Compound, Symmetry, Theory, Isotropic shear modulus μ (Hill approximation) [GPa], VRH-averaged elastic modulus E [GPa], Poisson's ratio (Voigt–Reuss–Hill average), Longitudinal acoustic velocity (polycrystalline average) [km s⁻¹], Transverse wave speed cT in a polycrystalline solid [km s⁻¹], Debye temperature (elastic) [K]
Sn3KP3, Pnma, PET-MAD-S 1.6 (machine-learned potential), 14.12, 34.42, 0.218, 3.148, 1.889, 201.9